r²SCAN+SOC run on HfTa7C8 (space group P2/m), neutral antisite Hf on the Ta sublattice (Hf_Ta) (site 1 of 5), 32-atom cell, μi = μi(pure element) finished: defect formation energy = -0.98 eV
HSE06 run on Ta4NbMoC3 (space group P3m1), neutral vacancy on the Mo sublattice (V_Mo), 36-atom cell, μi = μi(pure element) (remark: doubtful: it includes the strain energy of another functional's geometry) finished: defect formation energy = 4.21 eV